Q: What does r2SCAN meta-GGA give for the O4PbZr (0 0 1) surface in No. 88 (outermost layer 2 O, subsurface PbZr)?
A: The onset of empty surface states below the bulk CB edge is 0.19 eV and the azimuthally averaged tensile surface stress is 2.7 N/m.

Q: What does r2SCAN meta-GGA give for the AlPSZn (11-20) surface in No. 160 (outermost layer AlPSZn, subsurface AlPSZn)?
A: The onset of empty surface states below the bulk CB edge is 0.29 eV and the azimuthally averaged tensile surface stress is 0.4 N/m.

Q: What does r2SCAN+U+rVV10 give for the C14H28CoN2O12 (1 0 0) surface in No. 2 (outermost layer H, subsurface C)?
A: The onset of empty surface states below the bulk CB edge is 0.32 eV and the azimuthally averaged tensile surface stress is 0.2 N/m.

Q: What does r2SCAN meta-GGA give for the B2S4Sn (1 1 0) surface in No. 14 (outermost layer SnB, subsurface SnS)?
A: The onset of empty surface states below the bulk CB edge is 0.15 eV and the azimuthally averaged tensile surface stress is 0.5 N/m.